First-principles data

Calculations on an O atom (bonded to 1 Si at 1.63 Å and 2 In at 2.19 to 2.44 Å; 3.4 Å from the defect's centre; 1.8 Å into the amorphous InGaZnO4 from the interface) at an O vacancy with added N (charge -1; 1.3 Å into the amorphous InGaZnO4 from the interface) in a stack of a-SiO2 on a-InGaZnO4 with HSE06 hybrid DFT (remark: one small model of the interface) yield an intrinsic-atomic-orbital (IAO) charge of O (ground state) of -0.92 e. Calculations on [Mg(C6H5O2)(H2O)4]⁺(aq) (octahedral, singlet, ligand bound by 1 phenolic O and 1 phenolic OH, protonated at coordinated phenolic O; ligand, in any protonation state: catecholate) with ωB97M-V/SMD//B3LYP-D4 with 12 explicit outer waters yield a total intrinsic atomic orbital charge on the outer waters of 0.30 e. Calculations on a Ru atom (in C5H5Ru; bonded to 5 C, and to 4 Ta of the surface) of the adsorbed product of the step RuCp2 → Ru(C5H5)* + C5H5* on uncovered (110) face of tantalum (θ = 0.81 nm⁻²) with r2SCAN ΔSCF on r2SCAN+rVV10 geometries (remark: not checked against measurements; the product may have lower forms; less sure for a transition metal in a compound) yield a core-level Ru 3d5/2 binding-energy shift (relative to Ru bonded to 10 C in gaseous RuCp2, after adding the adsorbate-free surface's work function) of -1.36 eV, an initial-state part of the Ru 3d5/2 shift (relative to Ru bonded to 10 C in gaseous RuCp2, after adding the adsorbate-free surface's work function) of 1.68 eV and a final-state (screening) part of the Ru 3d5/2 shift (relative to Ru bonded to 10 C in gaseous RuCp2, after adding the adsorbate-free surface's work function) of -3.04 eV. Calculations on a surface Hf atom (bonded to 6 O, and to N of the adsorbate; 0.9 Å below the adsorbate-free surface's top heavy atom; one of 3 alike) beside the adsorbed product of the step Sn(NMe2)4 → Sn(NMe2)3* + NMe2* on bare m-HfO2(-111) surface (θ = 0.76 nm⁻²) with r2SCAN on r2SCAN+rVV10 geometries (remark: the product may have lower forms) yield a Bader charge of Hf (ground state) of 2.63 e, a Bader charge of Hf (with the core hole, counting its charge) of 2.75 e and a range of the initial-state Hf 4f7/2 shifts over the like atoms (highest less lowest) of 0.36 eV. Calculations on a nearest-neighbor v_Si–H_i pair in β-Si3N4 [P63/m] (net magnetization 1 μB (q = 0), 0 μB (q = -1)) with HISS (remark: from an extrapolated curve; such barriers missed their lab check, and real ones can be far lower) yield a classical capture barrier from the configuration-coordinate curves (hole capture at charge -1) of 0.14 eV. Calculations on the gas-phase ligand exchange Ti(CH3)3Br + Al(CH3)3 → Ti(CH3)4 + Al(CH3)2Br with collision-limit rate theory on PW6B95-D3(BJ)//ωB97X-D3(BJ) (remark: not checked against measurements; no saddle was found, and the real rate may be far lower) yield a log10 of an upper bound on the rate constant in cm³ molecule⁻¹ s⁻¹ (100 °C, high-pressure limit) of -14.2, a log10 of an upper bound on the rate constant in cm³ molecule⁻¹ s⁻¹ (200 °C, high-pressure limit) of -13.1, a log10 of an upper bound on the rate constant in cm³ molecule⁻¹ s⁻¹ (300 °C, high-pressure limit) of -12.5 and a log10 of an upper bound on the rate constant in cm³ molecule⁻¹ s⁻¹ (400 °C, high-pressure limit) of -12.0. With HSE06 on r2SCAN+rVV10 geometries, we obtain for the 180° domain wall on (11-20) in R3c LiNbO3 (the Y wall, at -3% biaxial strain across the polar axis) (remark: not checked against measurements) a calculated band gap (of a single domain, on the supercell's k-mesh) of 5.01 eV, a calculated band gap (with the walls, on the supercell's k-mesh) of 4.54 eV, a valence band edge relative to a single domain's of 0.09 eV and a conduction band edge relative to a single domain's of -0.39 eV. Calculations on an unsupported nanowire of diameter 0.94 nm with its axis along [100], made of OsSi [Pm-3m] (Os8Si8 per period, 16 atoms in total) with RPBE on rescaled r2SCAN geometries (remark: functionals differ widely on its moments; its moments gain little, and may vanish with more k-points) yield a largest atomic magnetic moment of 0.00 μB. With optB86b-vdW on r2SCAN geometries, we obtain for Zn migration by the vacancy mechanism in NbAl3 [I4/mmm] (on Al's site, paired with a vacancy of Al) (remark: the same calculation in r2SCAN missed its lab check) an activation energy of diffusion at a fixed vacancy concentration of 1.10 eV. Calculations on the reaction HfCpCl3* → Hf(cyclo[CCHCHCHCH])Cl3* + H* on Hf/N-terminated HfN(100) with r2SCAN+rVV10//rev-vdW-DF2 (remark: the same calculation in rev-vdW-DF2 missed its lab check) yield an activation barrier from the adsorbed reactant of 0.97 eV and an energy of the transition state relative to the gas-phase reactant of -3.09 eV. With DD-PBE0 on HSE06 geometries, we obtain for a nearest-neighbor N_O–Si_Al pair in alpha-Al2O3 [R-3c] (charge -1, spin 1/2, about C1 symmetry, nucleus: O with 1 Si at 1.76 Å and 3 Al at 1.88 to 2.07 Å, 1.76 Å from the atom with the most spin, mean of 2 alike) (remark: this charge is never the stable one; the sign means little, as η is near 1) a quadrupole coupling eQVzz/h of ¹⁷O of 2.66 MHz. With LAK ΔSCF on r2SCAN geometries, we obtain for an O atom (neighbours Ga at 1.90 Å (which has 5 O), In at 2.12 Å (5 O), In at 2.18 Å (6 O)) in amorphous In-Ga oxide (In:Ga = 3:1) (defect-free, quenched sample 8) (remark: not checked against measurements; a learned potential made the glass) a core-level O 1s binding-energy shift (relative to its element's mean in the defect-free film) of -0.12 eV.